DFT results

transition-state theory on r2SCAN+rVV10 run on amorphous SiO2 with 4.1 OH per nm², etch step (*O)2SiF2 + HF(g) + HF(g) → (*O)SiF3 + *OH + HF(g) (HF breaking the Si-O back bond, with a second HF as the proton's relay; once the site has reacted with 1 HF), at a site where one Si atom starts bonded to F at 1.57, F at 1.58, O at 1.59, O at 1.61 Å, 1.45 nm² cell (remark: this method missed its lab check on barriers; one patch of a glass that a learned potential made; one site of one small amorphous model; the surface is metastable, as it has a lower form) finished: log10 k_ads→TS (s⁻¹) at 25 °C, adsorbed state as reactant = -7.1, log10 k_ads→TS (s⁻¹) at 250 °C, adsorbed state as reactant = 0.7, log10 k_ads→TS (s⁻¹) at 600 °C, adsorbed state as reactant = 4.8
transition-state theory on rev-vdW-DF2//r2SCAN+rVV10 run on clean Si(001)-(2×1), reaction H2O(g) → OH* + H* (dissociative adsorption) at neighbouring atoms of two dimers in one row (bare Ge and bare Ge), surface supercell of 2.36 nm² (remark: r2SCAN+rVV10 missed its lab check on barriers; a state with two lone dangling bonds may have a lower, spin-polarized form; the adsorbed state is at another site) finished: log10 k_ads→TS (k in s⁻¹) at 400 °C = 5.9, log10 k_ads→TS (k in s⁻¹) at 600 °C = 7.4, log10 k_ads→TS (k in s⁻¹) at 800 °C = 8.4, log10 k_ads→TS (k in s⁻¹) at 1000 °C = 9.0